Simulation summary

Formula; System; Functional; Remark; Isotropic ¹³⁹La hyperfine coupling a [MHz]; Axial ¹³⁹La hyperfine coupling b (A∥ = a + 2b) [MHz]
hexagonal lanthana; Mn substitutional on La, charge -1, spin 5/2, about C3v symmetry, nucleus: La with 7 O at 2.37 to 2.82 Å, 3.91 Å from the atom with the most spin, mean of 6 alike; r²SCAN on HSE06 geometries; "hardly checked against measurements for such a metal; the isotropic part lacks core polarization"; 0.51; 0.16